HSE06+D3 gives scheelite-type WBaO<sub>4</sub> (remark: the highest polar mode's) a transverse optical phonon frequency at the Γ point of 829 cm-1.